Computed values

O in-diffusion at Al/Ru-terminated RuAl(110), most weakly bound atom of a 10.5 atoms/nm² O adlayer (8 per cell), the rest remaining adsorbed, from its most stable subsurface site within 2.15 Å of the surface to its most stable site at a depth of 2.15–4.3 Å by rev-vdW-DF2 + harmonic transition-state theory (remark: not checked against measurements) -> common logarithm of the first-order rate constant (s⁻¹) at 200 °C -6.2, common logarithm of the first-order rate constant (s⁻¹) at 300 °C -2.8, common logarithm of the first-order rate constant (s⁻¹) at 400 °C -0.5
bare W(110), C atom (in CH3; bonded to 3 H, and to 3 W of the surface; one of 2 alike) of the adsorbed product of the step AlMe2* → AlMe* + Me* (earlier: AlMe3 monomer dissociates at its bond to Me), coverage 0.88 per nm² by r2SCAN ΔSCF on r2SCAN+rVV10 geometries (remark: not checked against measurements; the product may have lower forms) -> ΔBE(C 1s) vs. C bonded to 3 H and Al in AlMe3(g) (adsorbate-free surface work function added) -0.09 eV, initial-state part of the C 1s shift (relative to C bonded to 3 H and Al in gaseous AlMe3, after adding the adsorbate-free surface's work function) 3.15 eV, final-state (screening) part of the C 1s shift (relative to C bonded to 3 H and Al in gaseous AlMe3, after adding the adsorbate-free surface's work function) -3.24 eV
lone Ti adatom on biaxially stretched single-layer WSe$_2$ (1.5% tensile strain) by transition-state theory on rev-vdW-DF2 with r2SCAN+rVV10's prefactor (remark: the same calculation in r2SCAN+rVV10 missed its lab check on barriers; a closer site of lower spin may have been missed) -> jump rate per path along the easiest diffusion direction at 25 °C 340000 s⁻¹, jump rate per path along the easiest diffusion direction at 100 °C 1.2e+07 s⁻¹, jump rate per path along the easiest diffusion direction at 250 °C 7e+08 s⁻¹, jump rate per path along the easiest diffusion direction at 400 °C 6.7e+09 s⁻¹
rutile (TiO$_2$), $\mathrm{Ni_{Ti}}$, charge +1, spin 1/2, about C1 symmetry, nucleus: Ni with 6 O at 1.85 to 1.89 Å, part of the defect, 1.85 Å from the atom with the most spin by PBEsol on HSE06 geometries (remark: transition-metal guests' couplings missed their lab check; this charge is never the stable one; the ground state is unsure) -> ⁶¹Ni isotropic hyperfine coupling constant a$_{iso}$ 11.8 MHz, b(⁶¹Ni) (A∥ = a$_{iso}$ + 2b) -4.44 MHz
Hacac adsorbed on Co/Si-terminated CoSi2(110), Hacac: acetylacetone (enol) by r2SCAN+rVV10//rev-vdW-DF2 (remark: the same calculation in rev-vdW-DF2 missed its lab check) -> adsorption energy E$_{ads}$ (negative = bound) -1.91 eV, formation energy relative to CH$_4$(g), H$_2$O(g) and H$_2$(g) 4.12 eV
MgZn$_3$Se$_4$ [P$\bar{4}$3m], $\mathrm{Fe_{i}}$, ordered phase of the alloy by DD-RSH-CAM (remark: a lower state may be missing; less sure for a partly filled d or f shell; this method missed its lab check) -> double donor level (2+/1+) above E$_v$ 2.46 eV, double donor level (2+/1+) below E$_c$ 0.91 eV
BAs [F$\bar{4}$3m], substitutional N on the As site at the B-core 90° Shockley partial, Burgers vector 1/6⟨112⟩, line along ⟨110⟩, glide plane (111), core structure: glide set, with the double-period reconstruction, one defect per 13.5 Å of line by dielectric-dependent r2SCAN hybrid on r2SCAN geometries (remark: the same calculation in r2SCAN missed its lab check in Si) -> segregation energy to the dislocation for charge state 0, sign chosen so that positive means attraction 1.02 eV
V_O + N near the interface of a-ZrO$_2$ on a-SiO$_2$, in the amorphous ZrO$_2$, 0.3 Å away from interface 1 by hybrid DFT (HSE06) (remark: one site in one model; a lower structure may be missing; the passivant doesn't stay bonded at the defect; includes a wider rearrangement of the stack; an unsure charge correction; not checked against measurements) -> detachment energy of nitrogen as a free atom when the Fermi level lies at the valence band edge of amorphous ZrO$_2$ 4.63 eV
F-43m InAs containing 2.8×10²⁰ cm⁻³ of Ca_In defects (1.56% of In sites), periodically repeated neutral impurity, at the pure host's r2SCAN+rVV10 lattice constants, SOC not included by TASK on r2SCAN geometries (remark: the same calculation in HSE06 missed its lab check) -> calculated host band gap change from the same number of free holes alone (jellium countercharge, no dopant atoms) 0.006 eV, blue shift of the absorption edge of the undoped host at the same hole concentration in jellium 0.251 eV, optical mass of the pristine host at the same hole density with compensating jellium 0.452 m_0, unscreened Drude plasma frequency of the pure host with equivalent jellium-compensated hole doping 0.920 eV
surface reaction SiCl$_2$N(CH$_3$)$_2$_ads → SiClN(CH$_3$)$_2$_ads + Cl_ads on tetragonal MoSi$_2$(110) terminated by both Mo and Si atoms by optB88-vdW//rev-vdW-DF2 (remark: not checked against measurements) -> ΔE$_r$ (each adsorbed species calculated separately) -0.26 eV
tetragonal (P42/nmc) HfO2 with Y on 6.25% of the cation sites and compensating vacancies on 1.56% of the O sites, clamped to the polar phase's (001) plane at +3% biaxial strain, in its own lowest orientation, one quasi-random Hf30Y2O63 cell by DFT (PBEsol) (remark: the same calculation in r2SCAN+rVV10 missed its lab check; the tetragonal cell is distorted, and is tetragonal only on average) -> energy relative to the polar orthorhombic Pca2_1 film -7.5 meV per formula unit
HfZrO$_4$ [Pc], nearest-neighbor $\mathrm{Vac_{O}}$–$\mathrm{Ta_{Hf}}$ pair, polar orthorhombic phase, Hf and Zr in alternate (001) planes, charge +1, on the O site with 2 Hf at 2.13 to 2.25 Å and 2 Zr at 2.13 to 2.26 Å, atom: Ta with 6 O at 1.93 to 2.19 Å, part of the defect by DFT (r2SCAN) -> ground-state Bader charge of Ta 2.22 e